Computed values

With rev-vdW-DF2, we obtain for the band of the bend of SiH bonded to three Si (2 modes per cell) at the reacting site after the step SiH4(g) → SiH3* + H* (at the two atoms of one dimer (bare Si and bare Si)) on pristine Si(001)(2×1) (2.4 nm² cell) (remark: the product may have lower forms) an intensity-weighted average harmonic wavenumber of 593 cm⁻¹. With RPBE at r²SCAN's lattice, we obtain for interstitial B in alpha-quartz SiO2 (P3221) (charge -1, C1 symmetry, local vibrational mode: the highest of 2, mainly a stretch of O-B) (remark: its lab check passed, but had no case like this) a harm. freq. of 1442 cm⁻¹.